According to DFT (r2SCAN), the (0001) surface of Mo2Cr [P-3m1] (10.6 Å film) has a work function φ of 3.9 eV.

At the r2SCAN+D3(BJ)-ATM level, a Hf dopant on an In site (site 2 of 3) in ZnIn₃AsSe₄ [P1] (1 in 12) (remark: doubtful: the moment doesn't fit the electron count, so bands are partly filled on this k-mesh) shows a theoretical largest energy gap near the Fermi level of 1.384 eV and a theoretical gap between the highest occupied and lowest unoccupied levels of 0.000 eV.

According to hybrid DFT (HSE06), a neutral Sn-on-Y antisite defect in magnesium yttrium tin nitride Mg₂YSnN [P4/mmm] (30-atom cell) has an electronic DOS in a window of about ±0.4 eV centered on the Fermi energy of 0.130 states/eV per atom.

According to MACE-MPA-0 (machine-learned potential), In5PAs4 [I4/mmm] has an E_form of 0.0 eV atom⁻¹.

According to DFT (PBEsol), CsK11Ga12H12 [C2/m] (middle pair) has a pair binding energy (negative = bound) of -0.015 eV.

At the DFT (PBEsol) level, the zirconium vanadium tungsten carbide ZrV₂WC₂ [Pmma] shows an electronic DOS in a window of about ±0.4 eV centered on the Fermi energy of 0.513 states/eV per atom.

At the hybrid DFT (HSE06) level, the (010) surface of Sc2S3 [C2/c] (10.8 Å film) shows a theoretical minimum vertical band gap of 2.698 eV. Measurements on bulk Sc2S3 (Fddd) find a band gap of 2.78 eV.

According to DFT (r2SCAN), the (110) face of Fe-Pd compound FePd₄ [I4/m] (4.3 Å film) has a magnetization M of 1.0 Bohr magnetons per atom.

According to r2SCAN+D3(BJ)+SOC, a neutral Sc-on-Y antisite defect (site 1 of 3) in yttrium scandium antimonide Y₅Sc₃Sb₈ [R-3m] (32-atom cell, from the pure elements) (remark: doubtful: it includes the strain energy of another functional's geometry) has an E_form of 0.5 eV.

At the DFT (PBEsol) level, a neutral In-on-Y antisite (site 2 of 2) in Y2Sc4InN7 [Imm2] (28-atom cell, from the pure elements) shows an E_form of 3.9 eV.

At the DFT (r2SCAN) level, a neutral Cs vacancy (8-fold site) in Cs3CuF6 [P-1] (30-atom cell) shows a mean outward relaxation of the nearest neighbours around the defect of -0.040 Å and a largest atomic shift in the host crystal of 1.542 Å.

At the DFT (r2SCAN) level, an Al dopant on a Pd site (next to 7 Pd and 5 Ti) in Ti-Pd compound Ti₂Pd₃ [C2/m] (1 in 18) shows an electronic DOS in a window of about ±0.4 eV centered on the Fermi energy of 0.819 states/eV per atom.

According to DFT (r2SCAN), the (10-10) face of Rh-Al compound RhAl₂ [P-62m] (6.1 Å film) has an electronic DOS in a window of about ±0.2 eV centered on the Fermi energy of 0.419 states/eV per atom.

According to MS-B86bl, CsCO [I4/mmm] has a V/N of 24 Å³/atom.

At the DFT (r2SCAN) level, the (100) face of potassium lithium sulfide KLiS [P4/nmm] (4.3 Å film) shows a valence band maximum below the vacuum level of 3.2 eV.

According to LAK, Hf4Ru7Ge6 [Im-3m] (remark: doubtful: the average over energy may be far from the value at the Fermi level itself, and can even change the other way) has an electronic DOS in a window of about ±0.4 eV centered on the Fermi energy of 0.401 states/eV per atom.

According to DFT (r2SCAN), Hf3SiO8 [Immm] has an electron effective mass m* of 0.88 m₀.

At the HISS level, a Pt dopant on an Ir site in lanthanum iridium oxide La₃IrO₇ [Cmcm] (1 in 4) shows a net spin magnetization integrated over the cell of 7 μ_B and a maximum local spin moment of 1.299 μ_B.

At the DFT (PBEsol) level, the vanadium tin oxide V₂SnO₆ [P-31m] shows a V/N of 10 Å³/atom.

At the DFT (r2SCAN) level, the (110) surface of AuAg3 [Cmcm] (9.9 Å film) shows a mean distance to the closest neighbouring atom of 2.821 Å, an extent of the slab's atomic coordinates along the surface normal of 9.000 Å and a shortest interatomic distance of 2.780 Å.

According to DFT (PBEsol), CuSe [Cmcm] has an a-axis length of 3.874 Å, a unit cell dimension b of 6.995 Å and a length of lattice vector c of 16.86 Å.

At the r2SCAN+SOC level, a Pt dopant on an Ir site in Mg-Zr-Ir compound Mg₃ZrIr₄ [P4/mmm] (1 in 16) (remark: doubtful: it includes the strain energy of another functional's geometry) shows a substitution energy E_sub of -0.9 eV.

According to DFT (r2SCAN), a neutral Te-on-Ag antisite defect (site 1 of 2) in AgSbTe₂ [P-3m1] (36-atom cell, from the pure elements) has an E_form of 0.0 eV.

According to DFT (r2SCAN), a (110)-cut slab of Rh-Pt compound Rh₄Pt₅ (about 12 Å thick ({100} on the underlying cubic axes), with Ir for the outermost Pt) has a theoretical band-gap energy of 0.0 eV.